Simulation summary

Task: estimate the r2SCAN+rVV10 result for S at the O position in cubic RaSrNiWO6 (space group No. 216) (1 in 24) (remark: not the ground state).
Answer: total spin moment m_s of the cell 8 Bohr magnetons and maximum local spin moment 1.717 Bohr magnetons

Task: estimate the PBEsol result for Ir at the Sr position in tetragonal SrCu2O2 (space group No. 141) (25% Ir) (remark: doubtful: it relaxed to a cell whose proportions differ from the given one's by over 8%).
Answer: total spin moment m_s of the cell 3 Bohr magnetons and maximum local spin moment 1.089 Bohr magnetons

Q: What does HSE06 give for Cl substituting for S (site 7 of 8) in MgZn3S4 (space group P3m1) (1 in 24) (remark: doubtful)?
A: The total spin moment m_s of the cell is 0.500 Bohr magnetons and the maximum local spin moment is 0.009 Bohr magnetons.

Task: estimate the r²SCAN result for Au at the Zn position in cubic MgTl2ZnF6 (space group No. 225) (1 in 4).
Answer: total spin moment m_s of the cell 1 Bohr magnetons and maximum local spin moment 0.661 Bohr magnetons

Q: What does r²SCAN give for Zr at the Y position in trigonal La2Y2Lu2O9 (space group No. 164) (1 in 6)?
A: The total spin moment m_s of the cell is 1 Bohr magnetons and the maximum local spin moment is 0.063 Bohr magnetons.

Q: What does LDA give for Mg at the Nb position in rhombohedral perovskite KNbO3 (25% Mg)?
A: The total spin moment m_s of the cell is 3 Bohr magnetons and the maximum local spin moment is 0.455 Bohr magnetons.

Task: estimate the TASK result for a neutral vacant P site (site 1 of 5) in monoclinic Ga3Al5P5As3 (space group No. 8) (32-atom cell) (remark: doubtful).
Answer: total spin moment m_s of the cell 0.345 Bohr magnetons and maximum local spin moment 0.104 Bohr magnetons

Q: What does PBEsol give for Cs at the Ba position (8-fold site) in tetragonal Ba3SiO5 (space group No. 140) (1 in 12)?
A: The total spin moment m_s of the cell is 1 Bohr magnetons and the maximum local spin moment is 0.287 Bohr magnetons.

Task: estimate the r2SCAN+rVV10 result for Ru at the Co position in cubic Mn2CoAl (space group No. 216) (1 in 8).
Answer: total spin moment m_s of the cell 63 Bohr magnetons and maximum local spin moment 3.672 Bohr magnetons

Task: estimate the r2SCAN+rVV10 result for Mn at the Sb position (site 4 of 4) in monoclinic Sb4Te3 (space group No. 12) (1 in 24) (remark: doubtful: the moment doesn't fit the electron count, so bands are partly filled on this k-mesh).
Answer: total spin moment m_s of the cell 4.222 Bohr magnetons and maximum local spin moment 4.313 Bohr magnetons

Task: estimate the mBEEF result for a neutral vacant Zn site (site 3 of 5) in trigonal Mg2HgZn5S8 (space group No. 156) (64-atom cell) (remark: doubtful).
Answer: total spin moment m_s of the cell 2 Bohr magnetons

Q: What does r²SCAN give for Re substituting for Sn in stannite Cu2HgSnSe4 (space group I-42m) (1 in 4) (remark: doubtful: the moment doesn't fit the electron count, so bands are partly filled on this k-mesh)?
A: The total spin moment m_s of the cell is 1.222 Bohr magnetons and the maximum local spin moment is 0.687 Bohr magnetons.

Task: estimate the PBEsol result for a neutral As vacancy (4-fold site) in Al3B3P4As2 (space group P3m1) (48-atom cell) (remark: doubtful: the moment doesn't fit the electron count, so bands are partly filled on this k-mesh).
Answer: total spin moment m_s of the cell 0.556 Bohr magnetons and maximum local spin moment 0.157 Bohr magnetons

Task: estimate the r²SCAN result for a neutral vacant B site (3-fold site) in orthorhombic Mn3AlB4 (space group No. 47) (32-atom cell) (remark: doubtful: the cell may not be fully relaxed).
Answer: total spin moment m_s of the cell 21.76 Bohr magnetons and maximum local spin moment 2.028 Bohr magnetons

Task: estimate the HSE06 result for Ni at the Cu position in tetragonal CuCr2O4 (space group No. 141) (1 in 4) (remark: doubtful).
Answer: total spin moment m_s of the cell 23 Bohr magnetons and maximum local spin moment 2.878 Bohr magnetons

Task: estimate the r²SCAN result for Si at the O position (4-fold site) in perovskite YTiO3 (1 in 24).
Answer: total spin moment m_s of the cell 6 Bohr magnetons and maximum local spin moment 0.629 Bohr magnetons

Task: estimate the rVV10 result for Ti at the Ga position (site 1 of 2) in 2H epsilon-GaSe (1 in 16).
Answer: total spin moment m_s of the cell 1 Bohr magnetons and maximum local spin moment 0.692 Bohr magnetons

Q: What does PBEsol give for Sb substituting for Te (next to 3 Ca and 3 Sr) in SrCa2Te3 (space group P-3m1) (1 in 12) (remark: doubtful: the moment doesn't fit the electron count, so bands are partly filled on this k-mesh)?
A: The total spin moment m_s of the cell is 0.667 Bohr magnetons and the maximum local spin moment is 0.285 Bohr magnetons.

Task: estimate the PBEsol result for a neutral F vacancy (4-fold site) in CaF2 (space group Pnma) (24-atom cell).
Answer: total spin moment m_s of the cell 1 Bohr magnetons and maximum local spin moment 0.050 Bohr magnetons

Q: What does LDA give for Au substituting for Zn in ZnN6 (space group C2) (12.5% Au)?
A: The total spin moment m_s of the cell is 1 Bohr magnetons and the maximum local spin moment is 0.360 Bohr magnetons.

Q: What does r²SCAN give for Ga at the Si position in thortveitite-type In2Si2O7 (1 in 8)?
A: The total spin moment m_s of the cell is 1 Bohr magnetons and the maximum local spin moment is 0.370 Bohr magnetons.

Task: estimate the PBEsol result for Na at the Ca position in tetragonal CaRuO4 (space group No. 141) (1 in 6) (remark: doubtful).
Answer: total spin moment m_s of the cell 0.033 Bohr magnetons and maximum local spin moment 0.766 Bohr magnetons

Q: What does vdW-DF-C09 give for Hg at the Tl position in tetragonal ScAgTl2F6 (space group No. 87) (1 in 6) (remark: doubtful)?
A: The total spin moment m_s of the cell is 0.383 Bohr magnetons and the maximum local spin moment is 0.216 Bohr magnetons.

Q: What does r²SCAN give for S at the I position (site 1 of 2) in a sheet of ZrI2 (1 in 24)?
A: The total spin moment m_s of the cell is 1 Bohr magnetons and the maximum local spin moment is 0.564 Bohr magnetons.